First-principles data

orthorhombic Cu₂ZnGeS₄, uniaxial strain ∥ [010]: +1.6%; HSEsol; computed E_gap 1.73 eV [lab value: unstrained Cu2ZnGeS4 (orthorhombic, Pmn21): band gap = 2.04 eV]
NiTa₂Ge₂ in C2/m; v2-sregTM; computed E_gap 0.00 eV
ZnTiF₆ in R3̄; HSE06 hybrid DFT; computed E_gap 6.39 eV
Pb₄Zn₄Se₇Te in P3m1; r2SCAN meta-GGA (remark: doubtful: the gap is so narrow that the bands may be crossed or inverted); computed E_gap 0.13 eV
IrNiSi in P4/nmm; GGA-PBEsol; computed E_gap 0.00 eV
MgBeZn₂Se₄ in Fmm2; TASK; computed E_gap 3.70 eV
La₄Ir₃Zn in Pmm2; SG4; computed E_gap 0.00 eV
K₄Au₄SnSi in C2; r2SCAN meta-GGA; computed E_gap 0.00 eV
HfSnPt₂Se₈ in P2/m, ε_biax = -1.5% in the (001) plane; rev-vdW-DF2; computed E_gap 0.25 eV
Te in Pm3̄m, external pressure of 3 GPa; GW (G0W0 from PBEsol); computed E_gap 0.00 eV [lab value: Te (helical chains) at ambient pressure: band gap = 0.33 eV]
LaYCu₂Ni₂ in P3̄m1; HSE06 hybrid DFT; computed E_gap 0.00 eV
Co₆HfTaTiSi₆ in Fmm2; HSE06 hybrid DFT; computed E_gap 0.00 eV
V2Se3Te in R3m, on the lattice of Mo2Se3Te; HSE06 hybrid DFT; computed E_gap 0.00 eV
CsTl2NbTe4 in I-42m; HSE06 hybrid DFT; computed E_gap 2.31 eV
Sr₃WS₆ in C2/m; HSE06 hybrid DFT; computed E_gap 1.05 eV
NbW₂Pt₂Al₄ in C222; optB86b-vdW; computed E_gap 0.00 eV
V7Ru in I4/mmm, -3% uniaxial strain along [001]; HSE06 hybrid DFT; computed E_gap 0.00 eV
MoInOF2 in P4/mmm; MS0; computed E_gap 0.00 eV
InBi in P63/mmc; MS2; computed E_gap 0.00 eV
LiSr₂AgP₂ in P6̄m2; WC; computed E_gap 0.60 eV
Sc₂In₄Te₃S₅ in Pm, +0.75% shear, axes [100] and [010]; OFR2; computed E_gap 0.00 eV
ScPtAuAl in F4̄3m; HLE17; computed E_gap 0.00 eV
C₁₈H₁₂N₂S₂ in P1̄, external pressure of 2 GPa; r2SCAN+D3(BJ); computed E_gap 0.33 eV
TlSnSbBr₆ in P312; HSE12s; computed E_gap 2.72 eV
IrAlO₄ in Cmmm; HSEsol; computed E_gap 0.00 eV
Cu₂ZnSnS₄ in I4̄, biaxially strained by +2.4% in the (110) plane, cell otherwise fixed; HSE06 hybrid DFT; computed E_gap 1.38 eV
Ru₂CoNi₂Al₃ in R3m; GGA-PBEsol; computed E_gap 0.00 eV
PtS in P4₂/m; sX-LDA; computed E_gap 1.09 eV [lab value: PtS (P42/mmc): optical gap = 0.8 eV (298 K)]
Hf₂Mn₃Ru in R3̄m; GGA-PBEsol; computed E_gap 0.00 eV
In₂Al₄As₅Bi in P3m1; r2SCANh; computed E_gap 0.73 eV
Sr₃MgO in Pm3̄m; r2SCAN+rVV10; computed E_gap 0.00 eV
Lu₅BiSe₄ in Immm; GGA-PBEsol; computed E_gap 0.00 eV